Formula & Symmetry & Case & Functional & Remark & Result \\
\hline
H–Si(100)(2×1) with one Si–H bond per dimer atom & - & band of the symmetric C-H stretch of CH3 bonded to C (6 modes per cell) at the reacting site after the step Si-H* + Hf(NEt2)4 → Si-Hf(NEt2)3* + HNEt2, in-plane cell area of 1.2 nm² & r2SCAN+rVV10 & the product may have lower forms & intensity-weighted average harmonic wavenumber 3015 cm⁻¹; Morse-estimated fundamental ν01 2886 cm⁻¹; harmonic frequency of the deuterated isotopologue (D replacing H) 2166 cm⁻¹ \\
an O vacancy with added H near the interface of amorphous HfO2 on amorphous SiO2 (model 2) & - & 0.3 Å into the amorphous HfO2 from interface 1 & r2SCAN meta-GGA & one site in one model; a metastable level in HSE06; the glass itself may hold the carrier; the same calculation in HSE06 missed its lab check & ε(+1/0) − E_VBM, a-HfO2 4.01 eV \\
La solute atom at the [001] symmetric tilt Σ5 (310) grain boundary in face-centred cubic Cu & - & A = 0.81 nm² per solute & RPBE & only its sign in r2SCAN was checked against measurements & Rice-Wang ΔW_sep per solute, most favorable free-surface site on either side of the fracture (< 0 embrittling) -0.42 eV \\
amorphous indium gallium oxide with an atomic In:Ga ratio of 1:1 & - & O atom (bonded to 1 In and 2 Ga at 1.81 to 2.14 Å), pristine, quenched model 6 & LAK on r2SCAN geometries & such values missed their lab check; a learned potential made the glass; the sign means little, as η is near 1 & ¹⁷O quadrupole coupling constant (C_Q) -4.23 MHz \\
hydroxylated monoclinic HfO2(-111), with 2.3 terminal OH and 2.3 bridging OH per nm² & - & Cl atom (bonded to Hf of the surface) of reacted PCl3 (split into Cl2P (on Hf and O) and Cl (on Hf)), coverage 0.76 per nm² & PBEsol ΔSCF on r2SCAN+rVV10 geometries & its lab check passed, but had no case like this; other products may be lower & Cl 2p3/2 BE (vs. E_vac of the adsorbate-free surface, one-point calibration to experiment) 202.86 eV \\
chromium adatom on ruthenium (0001) & - & - & DFT (PBEsol) & the same calculation in r2SCAN+rVV10 missed its lab check on barriers; the saddle is unconfirmed; functionals disagree on its spin & lowest hopping diffusion barrier 0.440 eV \\
the transition state of the gas-phase protolysis Ga(CH3O)(CH3)2 + CH3OH → Ga(CH3O)2(CH3) + CH4 & - & singlet path & ωB97X-D3(BJ) & - & length of the breaking Ga–C bond 2.21 Å; Mayer bond index of the breaking Ga···C bond 0.56; length of the breaking H–O bond 1.24 Å; Mayer bond index of the breaking H···O bond 0.41; length of the developing gallium–oxygen bond 1.97 Å; BO_Mayer(Ga–O) of the forming bond 0.56 \\
α-Al2O3 & R-3c & Cl on O's site next to Zn on Al's site, in its lowest form at each charge & DD-r2SCAN & not checked against measurements & defect relaxation volume in charge state +1 at EF = E_VBM 17.4 Å³; relaxation volume for q = +1, EF at the CBM 25.4 Å³ \\
hexafluoroacetylacetone (enol) adsorbed on bare hexagonal La2O3(0001) & - & coverage 0.83 per nm², intact & rev-vdW-DF2//r2SCAN+rVV10 & not checked against measurements & adsorption energy (negative if bound) -1.89 eV \\
H-covered Ge(001)-2×1 & - & reaction Si(SiH3)4(g) + H* → Si(SiH3)3* + SiH4(g) (exchange with a surface group; the two bonds swap partners) at a surface Ge atom, 2.56 nm² cell & ωB97M-V//r2SCAN+rVV10 & not checked against measurements & adsorption energy of the reactant before it reacts (negative values mean binding) -0.72 eV; reaction energy with both reactants and products at infinite separation -0.89 eV \\
solid Fe(C5H4Cl)2 (C5H4Cl has SMILES Clc1cc[cH-]c1) & - & molecular solid, space group: C2/c, formula units per primitive cell: 2 & rev-vdW-DF2 & this method missed its lab check on differences between like compounds; probably too high, as the crystal has no thermal expansion or disorder & entropy of sublimation at 298 K and 1 bar 208 J/(mol K) \\
reaction of adsorbed Hf(NH)F4 to give adsorbed Hf(HF)NF3 on a slab of HfN(100) terminated by Hf/N & - & - & harmonic transition-state theory on rev-vdW-DF2 & this method missed its lab check on barriers; no saddle, and the path may rise further & log₁₀ of the forward rate constant kf (s⁻¹) at 200 °C -22.5; log₁₀ of the forward rate constant kf (s⁻¹) at 300 °C -16.1; log₁₀ of the forward rate constant kf (s⁻¹) at 400 °C -11.5; 300 °C reverse rate constant, log10(k/s⁻¹) 7.6 \\
single Mo atom adsorbed at an A-type, square-microfaceted step of Ag(111) & - & - & RPBE & the same calculation in r2SCAN+rVV10 missed its lab check on metal adatoms; the adatom is metastable, as it's lower once it enters or rearranges the surface & adsorption energy at the step foot, relative to the free atom (negative = bound) -2.028 eV \\
amorphous gallium zinc oxide with an atomic Ga:Zn ratio of 1:5 & - & Zn atom (bonded to 4 O; 3.04 Å from the defect) at an O vacancy holding one H (charge +1; as H on metal; the missing O was bonded to 1 Ga and 2 Zn; nearest metals Zn at 1.7 Å, Zn at 1.8 Å, Ga at 2.9 Å, Zn at 3.0 Å and Zn at 3.5 Å) & LAK on r2SCAN geometries & such values missed their lab check; a learned potential made the glass; the sign means little, as η is near 1 & C_Q(⁶⁷Zn) -25.5 MHz \\
amorphous MgSiO3 & - & one H2O molecule & transition-state theory on PBE0-D3(BJ) on r2SCAN+rVV10 geometries & not checked against measurements; a learned potential made the glass; may hold only below about 10^-10 Pa; for the intact gas, which may also react with the glass; uncertain by an order of magnitude or more; a real film may be far more permeable; in some cells a lower path may be missing, or one of the path's saddles is unconfirmed, so the barrier may be too low, or the gas reacts beyond the saddle, or the top is approximate, as no saddle converged & dilute-gas permeability at 25 °C (log10 of the value in mol/(m s Pa), median of 5 cells) -38.8 \\
Ca-substituted polar orthorhombic Hf0.5Zr0.5O2 with Ca on 6.25% of cation sites and 3.12% of the O sites vacant to compensate it & - & 0% biaxially strained (111) film, disorder represented by a single Hf15Zr15Ca2O62 SQS, concerted polarization flip, polar and spacer layers exchanging roles & HSE06 on r2SCAN+rVV10 geometries & - & calculated E_gap (at the transition state) 5.3 eV \\
In on Al's site near the interface of Al2O3 on As-terminated In0.5Ga0.5As(001) & - & 0.4 Å into the amorphous Al2O3 from interface 1, the upper (001) face of In0.5Ga0.5As terminated in arsenic, at a site bonded to 4 oxygen atoms & HISS & one site in one model; a metastable level in HSE06; includes a wider rearrangement of the stack; not converged with the cell's size; the same calculation in HSE06 missed its lab check & defect transition level (-1/-2) above EV of In0.5Ga0.5As 0.23 eV \\
sinoite (Si2N2O) & - & silicon–oxygen divacancy (Va(Si)–Va(O)), global-minimum configuration found for each charge state & r2SCAN meta-GGA & not checked against measurements & defect relaxation volume in charge state -2 at EF = E_VBM 11.9 Å³; relaxation volume for q = -2, EF at the CBM -9.4 Å³; formation energy shift per percent of tensile biaxial (001) strain, q = -2, at EF = EV -126 meV/%; rate of change of formation energy with axial tensile strain, stress applied along [100] only, charge -2, electron chemical potential at the valence band maximum 0 meV/% \\
TaN & P-62m & interstitial B, most stable site, B takes a site of N and pushes that atom out, B next to 1 N, host N displaced off the lattice sites & r2SCAN meta-GGA & - & Bader charge on B -0.65 e; B Bader volume 8.8 Å³ \\
amorphous In-Ga-Zn oxide (In:Ga:Zn = 2:1:2) & - & O atom (of a hydroxyl; neighbours In at 2.10 Å (which has 5 O), In at 2.20 Å (6 O); H at 1.008 Å; 1.01 Å from the defect) at interstitial H (charge +1; as a hydroxyl; nearest metals Zn at 2.5 Å, In at 2.6 Å, In at 2.7 Å, Zn at 2.9 Å and In at 3.1 Å), 1 eV broadening, energy scale calibrated to ZnO's measured peak & r2SCAN with half a core hole & not checked against measurements; a learned potential made the glass & σ_peak (O K-edge absorption, 1st of 4 peaks) 0.81 Mb; oxygen K-edge photoabsorption cross section at peak 2 of 4 0.74 Mb; O K-edge XANES intensity at the top of peak 3 of 4 (as a cross section) 1.39 Mb; O K-edge XAS intensity at the top of peak 4 of 4 (as a cross section) 0.70 Mb \\
single-layer MoS2 with an amorphous SiO2 overlayer & - & added F atom (bonded to 3 Mo at 2.17 to 2.21 Å; 1.9 Å into the monolayer MoS2 from the interface) at an S vacancy with added 2 F (charge +2; 1.2 Å into the monolayer MoS2 from the interface) in a stack & HSE06 on HSE06+D3(BJ) geometries & one small model of the interface & fluorine partial atomic charge (IAO scheme, ground state) -0.48 e \\
amorphous indium zinc oxide with an atomic In:Zn ratio of 1:5 & - & O atom (bonded to 1 In and 3 Zn; 3.86 Å from the defect) at an O vacancy holding one H (charge +1; as H on metal; the missing O was bonded to 2 In and 2 Zn; nearest metals Zn at 2.0 Å, In at 2.2 Å, Zn at 2.3 Å, In at 2.4 Å and In at 2.8 Å) & HSE06 on r2SCAN geometries & such values missed their lab check; a learned potential made the glass; the sign means little, as η is near 1 & ¹⁷O quadrupole coupling constant (C_Q) 3.13 MHz \\
a-In–Ga–Zn–O with cation ratio In:Ga:Zn = 1:4:1 & - & O atom (bonded to 2 In, 1 Ga and 1 Zn; 3.54 Å from the defect) at an O vacancy (charge +2; the missing O was bonded to 3 Ga; nearest metals Ga at 2.4 Å, Ga at 2.7 Å, Ga at 2.9 Å, Ga at 3.3 Å and Ga at 3.5 Å) & LAK on r2SCAN geometries & such values missed their lab check; a learned potential made the glass; the sign means little, as η is near 1 & ¹⁷O quadrupole coupling constant (C_Q) -1.90 MHz \\
bare (110) surface of RuAl & - & ordered monolayer of the thiol C11H22S (R-SH → RS* + ½ H2, R = undec-10-enyl), 5.32 molecules/nm², 2 per cell & rev-vdW-DF2 & not checked against measurements; r2SCAN+rVV10's magnetism here may be an artefact & energy change per molecule on reaction of the gas with the uncoated surface (negative if energy is released) -2.80 eV; ΔE_rxn per unit area (vs uncoated surface + gas, negative if exothermic) -14.9 eV/nm²; substrate workfunction (WF) before SAM deposition 4.94 eV \\
perovskite BaTiO3 with 4 Bi for Ba and 4 Sc for Ti in 8 formula units & - & one quasi-random cell, stress-free, space group Cc, pseudocubic axes a ≤ b ≤ c & PBEsol on r2SCAN+rVV10 geometries & this method missed its lab check & high-frequency dielectric constant along a 5.76; ε^∞_bb 5.76; clamped-ion dielectric constant in the c direction 5.36 \\
otherwise H-covered AlN(0001) & - & reaction H2O(g) + C2H5* → OH* + C2H6(g) (exchange with a surface group; the molecule's H atom bonds to the surface group's C atom, and the rest of the molecule stays on the surface) at a surface Al atom, H on three top atoms in four, a neighbouring Al bears H, 1.00 nm² cell & HSE06-D3(BJ)//r2SCAN+rVV10 & not checked against measurements; the surface rearranged as it relaxed & ΔE_ads of the pre-reaction complex (negative when bound) -2.07 eV; E_rxn (non-interacting reactants to non-interacting products) -1.41 eV; ΔE_rxn from separated reactants to products still adsorbed on the surface -2.19 eV; gaseous product desorption energy 0.78 eV \\
clean (110) surface of tungsten & - & band of the umbrella of CH3 bonded to C (the higher in wavenumber of 2 such; one mode per cell) at the reacting site after the step Ru(dmbd)(CO)3 → Ru(dmbd)(CO)2* + CO* (dmbd = 2,3-dimethylbutadiene), in-plane cell area of 1.1 nm² & rev-vdW-DF2 & not checked against measurements; the product may have lower forms & surface-normal component of the infrared intensity per cell 1.9 km/mol \\
zinc-blende SiGe & F-43m & Sb on Si's site next to interstitial F, an ordered alloy, charge 0, Cs symmetry, local vibrational mode: the 2nd highest of 5 found about its light atoms, mostly of atoms other than the defect's F & r2SCAN meta-GGA & the defect has a further local mode, which wasn't calculated & ²⁸Si→³⁰Si isotope shift of the harmonic frequency for one Si atom 1.84 Å from the defect's F -4.1 cm⁻¹ \\
SiIN(CH3)2(ads) → N(CH3)2(ads) + SiI(ads) on Mo5Si3(110) with Si termination & - & - & harmonic transition-state theory on r2SCAN+rVV10//rev-vdW-DF2 & the same calculation in rev-vdW-DF2 missed its lab check on barriers & log₁₀ of the forward rate constant kf (s⁻¹) at 200 °C 1.4; log₁₀ of the forward rate constant kf (s⁻¹) at 300 °C 3.3; log₁₀ of the forward rate constant kf (s⁻¹) at 400 °C 4.5; log10 of the reverse rate coefficient in s⁻¹ per surface site at 300 °C, for unit coverages of the reacting species 0.7 \\
rutile TiO2 with 2 In for Ti and 2 interstitial H in 8 formula units & - & lowest arrangement found, stress-free, space group Pm & r2SCAN+rVV10 & not checked against measurements; another form of the cell is lower in this method & effective coordination number (ECN) of indium 6; maximum deviation of indium from its ideal crystallographic position 0.06 Å; maximum deviation of oxygen from its ideal crystallographic position 0.21 Å; average bond length dav of H 0.979 Å; shortest H bond length 0.979 Å; effective coordination number (ECN) of hydrogen 1 \\
InGaZnO4 & P2/m & Tc on Ga's site, Ga and Zn ordered in rows, charge 0, spin 2, about Cs symmetry, nucleus: O with 1 Ga at 1.84 Å, 1 Zn at 1.99 Å and 1 Tc at 2.03 Å, 2.03 Å from the atom with the most spin, mean of 2 alike & PBEsol on HSE06 geometries & - & ¹⁷O isotropic hyperfine coupling constant -9.13 MHz; anisotropic ¹⁷O hyperfine coupling constant b (A∥ = a + 2b) 1.16 MHz; ¹⁷O quadrupolar coupling constant CQ 3.85 MHz; spin-up minus spin-down electron count in the atom's Voronoi cell 0.166 electrons \\
zinc-blende BN & - & interstitial B (B(i)), total spin moment of 0 μB in the +3 charge state and 1 μB in the +2 charge state & r2SCAN meta-GGA & one charge is never the lowest (negative U); from an extrapolated curve; such values missed their lab check & Franck–Condon shift dFC in charge state +2, from the geometry of charge state +3 2.54 eV \\